Calculated properties

alpha-As₂Te₃ (C2/m, No. 12), Arᵢ | DD-RSH-CAM (remark: this charge state isn't settled) | nearest-neighbor Ar-Te distance (charge state +2): 3.13 Å | nearest-neighbor Ar-Te distance (charge state 0): 3.09 Å